Crystal, System, Method, Remark, Quadrupole coupling C_Q of ¹⁷O [MHz]
amorphous form of InGaZnO4, "O atom (bonded to 2 In, 1 Ga and 1 Zn; 3.19 Å from the defect) at an O vacancy (charge 0; the missing O was bonded to 2 Ga and 1 Zn; nearest metals Ga at 1.3 Å, Zn at 1.9 Å, Ga at 2.5 Å, Ga at 3.1 Å and Zn at 3.4 Å)", LAK on r2SCAN geometries, such values missed their lab check; a learned potential made the glass, 1.95